Calculated properties

When Te at the S position paired with a vacancy of S across the layer in a free-standing 2H-MoS2 monolayer is calculated with r²SCAN+rVV10+SOC (remark: such values missed their lab check), the transition level above valence band (+1/0) is -0.26 eV, the transition level below conduction band (+1/0) is 1.99 eV, the transition level relative to the vacuum level (+1/0) is -6.39 eV, the transition level above valence band (0/-1) is 1.52 eV, the transition level below conduction band (0/-1) is 0.21 eV and the transition level relative to the vacuum level (0/-1) is -4.61 eV.
We ran r²SCAN on a pair made of a F interstitial and a Hf-on-Si substitution (F(i)–Hf(Si)) in α-quartz SiO2 in P3221 (net magnetization 0 μB (q = +1), 1 μB (q = 0), metastable geometry for q = 0) (remark: it has rearranged away from the named sites; the same atoms are lower as another defect; one charge would lose its carrier to a band; this method missed its lab check) and found that its transition level above valence band (+1/0) is -0.24 eV and its transition level below conduction band (+1/0) is 6.85 eV.
We ran DD-RSH-CAM on a Pt-on-Al substitution (Pt(Al)) in AlSb in F-43m (remark: spin-orbit coupling matters here, and is left out; less sure for a partly filled d or f shell; a charge may not be stable) and found that its transition level above valence band (-2/-3) is 1.73 eV and its transition level below conduction band (-2/-3) is 0.06 eV.
When Rh on Ti's site in rhombohedral BaTiO3 in R3m is calculated with HSE (remark: less sure for a partly filled d or f shell; the carriers may be the host's own; a charge may not be stable; the host's gap is unsure), the transition level above valence band (-2/-3) is 3.56 eV and the transition level below conduction band (-2/-3) is 0.60 eV.
When Re on In's site in bixbyite In2O3 in Ia-3 (on the In site with 6 O neighbours at a mean 2.19 Å, net spin 1 μB at charge +3 and 2 μB at charge +2) is calculated with HISS (remark: this method missed its lab check), the transition level above valence band (+3/+2) is 1.86 eV and the transition level below conduction band (+3/+2) is 1.69 eV.
When a pair made of a S-on-C substitution and a N-on-C substitution (S(C)–N(C)) in 4H-SiC (lowest formation energy configuration for each q) is calculated with HSE (remark: the pair may not be bound; its two charges lie on unlike sites or axes; not checked against measurements), the transition level above valence band (+2/+1) is 2.01 eV, the pressure coefficient of the transition level's height above the valence band (+2/+1) is 8 meV/GPa and the pressure coefficient of the transition level's depth below the conduction band (+2/+1) is -6 meV/GPa.
When a Ce substitutional in Ge is calculated with r²SCAN with HSE06 band edges (remark: an unsure finite-size correction; spin-orbit coupling matters here, and is left out; less sure for a partly filled d or f shell; not converged with the cell's size; this method missed its lab check), the transition level above valence band (+1/-1) is 0.17 eV and the transition level below conduction band (+1/-1) is 0.59 eV.
We ran DD-r²SCAN on a Co-on-Sn substitution (Co(Sn)) in rutile SnO2 in P42/mnm (net magnetization 1 μB (q = 0), 2 μB (q = -1), metastable geometry for q = -1) (remark: a lower electronic state was found) and found that its transition level above valence band (0/-1) is 1.79 eV and its transition level below conduction band (0/-1) is 2.20 eV.
We ran r²SCAN+rVV10 on r²SCAN geometries on interstitial Ir in a-C:H (36 at.% H) (mean of per-cell minimum-energy sites) (remark: not checked against measurements; the glass is a bond-switching model; charge or spin leaves the guest in some cells) and found that its transition level above valence band (0/-1) is 1.46 eV.
We ran G₀W₀@r²SCAN + r²SCAN+rVV10 relaxation energies on Pt on Ge's site in Ge4SeS3 in P-1 (an ordered alloy, on the 2i site with 2 S + 1 Se neighbours at a mean 2.48 Å) (remark: spin-orbit coupling matters here, and is left out; a charge may not be stable; less sure for a partly filled d or f shell; not converged with the cell's size; not checked against measurements) and found that its transition level above valence band (0/-2) is 0.82 eV.
When interstitial N in rhombohedral Bi2Te3 in R-3m is calculated with r²SCAN+rVV10 with HSE06 band edges (remark: a lower state may be missing; spin-orbit coupling matters here, and is left out; this method missed its lab check), the transition level above valence band (0/-1) is 0.10 eV and the transition level below conduction band (0/-1) is 0.75 eV.
In experiments on GaSb (phase not stated), the defect level below the conduction band is 0.07 eV (for Se, 77 K, donor, electrical measurements). We ran HSE06 + a hydrogenic model with r²SCAN's band mass on a Se-on-Sb substitution (Se(Sb)) in GaSb-I (remark: an unsure finite-size correction; not converged with the cell's size; spin-orbit coupling matters here, and is left out; this method missed its lab check) and found that its transition level above valence band (+1/0) is 0.88 eV and its transition level below conduction band (+1/0) is 0.00 eV.
When a N-on-O substitution (N(O)) in zircon-type HfSiO4 (net magnetization 1 μB (q = +2), 0 μB (q = +1), metastable geometry for q = +1) is calculated with r²SCAN (remark: one charge is never the lowest (negative U); the same atoms are lower as another defect; this method missed its lab check), the transition level above valence band (+2/+1) is 0.64 eV and the transition level below conduction band (+2/+1) is 5.35 eV.
When an Ag-on-B substitution (Ag(B)) in cubic BAs in F-43m is calculated with DD-RSH-CAM (remark: less sure for a partly filled d or f shell), the transition level above valence band (+1/0) is 0.42 eV, the transition level below conduction band (+1/0) is 1.37 eV, the transition level above valence band (0/-1) is 0.89 eV, the transition level below conduction band (0/-1) is 0.91 eV, the transition level above valence band (-1/-2) is 1.47 eV and the transition level below conduction band (-1/-2) is 0.32 eV.
We ran r²SCAN on a pair made of an O monovacancy and a Sc-on-Hf substitution (V(O)–Sc(Hf)) in HfZrO4 in Pc (O position, neighbour shell 2 Hf + 1 Zr averaging 2.11 Å, spin moment 1 μB at q = -2, 0 μB at q = -3, metastable at q = -2) (remark: the pair isn't bound at some charges; this method missed its lab check) and found that its transition level above valence band (-2/-3) is 4.37 eV and its transition level below conduction band (-2/-3) is 0.10 eV.
When interstitial Mn in a-SiCN:H with 39 at.% H (mean of per-cell minimum-energy sites) is calculated with DD-PBE0 on r²SCAN geometries (remark: not checked against measurements; the glass is a bond-switching model; charge or spin leaves the guest in some cells; an electronic state is unsure; inside a band), the transition level above valence band (+3/+2) is -0.32 eV.
We ran r²SCAN on an oxygen divacancy (V(O)–V(O)) in sapphire (Al2O3) (total magnetization (μB): 1 for q = +1, 0 for q = 0) (remark: this method missed its lab check) and found that its transition level above valence band (+1/0) is 3.57 eV and its transition level below conduction band (+1/0) is 3.58 eV.
We ran HSE on interstitial Ar in α-MoO3 in Pnma (remark: a lower state may be missing; the carriers may be the host's own; a less sure level; a charge may not be stable; the host's gap is unsure; this method missed its lab check) and found that its transition level above valence band (0/-1) is 3.17 eV and its transition level below conduction band (0/-1) is 0.35 eV.
When O at an interstitial site in low-density amorphous InGaZnO4, ρ = 5.24 g cm⁻³ (at a site where it rests at charge 0 as a peroxide ion, with O bonded to Zn at 1.96 Å, Zn at 2.10 Å, In at 2.23 Å, and O bonded to Zn at 2.01 Å, In at 2.32 Å) is calculated with r²SCAN (remark: a learned potential made the glass; not checked against measurements, and a related check on crystals missed; one site in one model; a lower form exists), the transition level above valence band (0/-2) is 0.63 eV.
When an Au-on-Ga substitution (Au(Ga)) in CuAu-I ordered InGaAs2 in P-4m2 (atomically ordered alloy, global-minimum geometry for each charge state q) is calculated with r²SCAN (remark: the spin is unsure; not checked against measurements), the transition level above valence band (0/-1) is 0.23 eV, the pressure coefficient of the transition level's height above the valence band (0/-1) is 6 meV/GPa and the pressure coefficient of the transition level's depth below the conduction band (0/-1) is 90 meV/GPa.
When a pair made of a Si antisite on the N site and an Al-on-Si substitution (Si(N)–Al(Si)) in beta-Si3N4 (lowest formation energy configuration for each q) is calculated with HSE (remark: the pair may not be bound; its two charges lie on unlike sites or axes; not checked against measurements), the transition level above valence band (0/-2) is 3.70 eV, the pressure coefficient of the transition level's height above the valence band (0/-2) is -13 meV/GPa and the pressure coefficient of the transition level's depth below the conduction band (0/-2) is 27 meV/GPa.
We ran HSE on a Rh-on-Mg substitution (Rh(Mg)) in MgZnO2 in Pmc21 (chemically ordered alloy) (remark: less sure for a partly filled d or f shell; the host's gap may be too narrow) and found that its transition level above valence band (+3/+2) is 0.48 eV, its transition level below conduction band (+3/+2) is 3.39 eV, its transition level above valence band (+2/+1) is 0.89 eV, its transition level below conduction band (+2/+1) is 2.97 eV, its transition level above valence band (+1/0) is 1.79 eV and its transition level below conduction band (+1/0) is 2.08 eV.
We ran r²SCAN on a pair made of an O interstitial and a Zr-on-La substitution (O(i)–Zr(La)) in A-type La2O3 (lowest formation energy configuration for each q) (remark: one charge would lose its carrier to a band; not checked against measurements) and found that its transition level above valence band (+2/+1) is -0.04 eV, its pressure coefficient of the transition level's height above the valence band (+2/+1) is -15 meV/GPa and its pressure coefficient of the transition level's depth below the conduction band (+2/+1) is 17 meV/GPa.
When an Au-on-Ca substitution (Au(Ca)) in cubic CaF2 is calculated with DD-RSH-CAM (remark: spin-orbit coupling matters here, and is left out; less sure for a partly filled d or f shell; the host's gap may be too wide; this method missed its lab check), the transition level above valence band (-3/-4) is 12.98 eV and the transition level below conduction band (-3/-4) is 0.37 eV.
When a B-on-O substitution (B(O)) in zircon-type ZrSiO4 is calculated with DD-RSH-CAM, the transition level above valence band (+1/-1) is 5.63 eV, the transition level below conduction band (+1/-1) is 2.37 eV, the transition level above valence band (-1/-2) is 6.32 eV and the transition level below conduction band (-1/-2) is 1.68 eV.
We ran DD-r²SCAN on a Cl-on-Se substitution (Cl(Se)) in 2H-WSe2 (total magnetization (μB): 0 for q = +1, 1 for q = 0) and found that its transition level above valence band (+1/0) is 1.22 eV and its transition level below conduction band (+1/0) is 0.23 eV.
When N on O's site next to a vacancy of O in beta-Ga2O3 in C2/m (on the O site with 4 Ga neighbours at a mean 2.01 Å and the O site with 3 Ga neighbours at a mean 1.87 Å, net spin 1 μB at charge +2 and 0 μB at charge +1, in a metastable form at charge +1) is calculated with HISS (remark: this method missed its lab check), the transition level above valence band (+2/+1) is 2.99 eV and the transition level below conduction band (+2/+1) is 2.40 eV.
We ran DD-r²SCAN on Y on Al's site next to interstitial N in wurtzite AlN in P63mc (in its lowest form at each charge) (remark: not checked against measurements) and found that its transition level above valence band (+1/0) is 2.33 eV, its pressure coefficient of the transition level's height above the valence band (+1/0) is -7 meV/GPa and its pressure coefficient of the transition level's depth below the conduction band (+1/0) is 51 meV/GPa.
We ran G₀W₀@r²SCAN + r²SCAN+rVV10 relaxation energies on an Ir-on-Cd substitution (Ir(Cd)) in sphalerite-type CdTe (remark: spin-orbit coupling matters here, and is left out; less sure for a partly filled d or f shell; a charge may not be stable; a doubtful quasiparticle; not converged with the cell's size; not checked against measurements) and found that its transition level above valence band (+2/+1) is 0.40 eV.
When an interstitial Y atom in amorphous SiOC with 9% C and no H (mean of per-cell minimum-energy sites) is calculated with r²SCAN (remark: not checked against measurements; the glass is a bond-switching model; a charge between them is left out, as it didn't stay on the guest), the transition level above valence band (+3/+1) is 1.89 eV.
When a Nb-on-Ga substitution (Nb(Ga)) in CuAu-I GaAlAs2 (chemically ordered alloy) is calculated with G₀W₀@r²SCAN + r²SCAN relaxation energies (remark: less sure for a partly filled d or f shell; a charge may not be stable; not converged with the cell's size; not checked against measurements), the transition level above valence band (+2/+1) is 0.25 eV.
When a pair made of a Ca-on-Ga substitution and an As-on-N substitution (Ca(Ga)–As(N)) in wurtzite GaN in P63mc (lowest formation energy configuration for each q) is calculated with DD-r²SCAN (remark: its two charges lie on unlike sites or axes; not checked against measurements), the transition level above valence band (+1/0) is 0.81 eV, the pressure coefficient of the transition level's height above the valence band (+1/0) is 5 meV/GPa and the pressure coefficient of the transition level's depth below the conduction band (+1/0) is 33 meV/GPa.